DFT results

We ran PET-MAD-S 1.6 (machine-learned potential) on Mo1 S2 Se2 Ta1 (#10) (remark: doubtful: it includes the strain energy of another functional's geometry) and found that its formation energy is -1.0 eV per atom.
We ran LDA on Fe3 Mg2 P1 (#166) (remark: not the ground state) and found that its formation energy is -0.3 eV per atom.
When Co1 Ni2 Ru3 Si4 (#10) is calculated with PBEsol, the formation energy is -0.4 eV per atom.
When Ga1 Ge2 Pd8 (#71) is calculated with PET-MAD-S 1.6 (machine-learned potential), the formation energy is -0.5 eV per atom.
When In1 Mg2 Y3 (#123) is calculated with r2SCAN, the formation energy is -0.3 eV per atom.
When Ag1 Pd2 Sn4 (#166) is calculated with r2SCAN+D3(BJ), the formation energy is -0.3 eV per atom.
When Co3CuNi4 (P2/m) is calculated with PBEsol, the formation energy is 0.0 eV per atom.
When NaAlSe2 (C2/m) is calculated with HSE06, the formation energy is -1.2 eV per atom.
We ran MACE-MPA-0 (machine-learned potential) on O8 Si1 Sn1 Sr4 (#22) and found that its formation energy is -2.8 eV per atom.
When V2 W7 (#164) is calculated with PBEsol, the formation energy is -0.1 eV per atom.
We ran r2SCAN on F8 Mg1 Y2 (#12) and found that its formation energy is -4.3 eV per atom.
When La4 S1 Se5 (#71) is calculated with PET-OMat-S (machine-learned potential), the formation energy is -2.0 eV per atom.
We ran PET-OMat-S (machine-learned potential) on an isolated sheet of Hf4 S1 Te9 Zr1 (#8) (number of layers: 1) (remark: doubtful: it includes the strain energy of another functional's geometry) and found that its formation energy is -0.9 eV per atom.
We ran optB86b-vdW on Ge1 Si1 V1 (#151) (remark: doubtful: it includes the strain energy of another functional's geometry) and found that its formation energy is -0.3 eV per atom.
We ran MS-PBEl on TiIrSi (P-62m) (remark: doubtful: it includes the strain energy of another functional's geometry) and found that its formation energy is -1.0 eV per atom.
We ran r2SCAN on As1 Ga1 In5 P1 Sb4 (#8) and found that its formation energy is -0.3 eV per atom.